Computed values

Crystal  Space group  Functional  Result
AgGa2LiTe4  I-4  DD-RSH-CAM with spin-orbit coupling  calculated band gap 2.1 eV
Ag8In3  P2_1/m  DFT-r2SCAN  net moment 0.0 μB per atom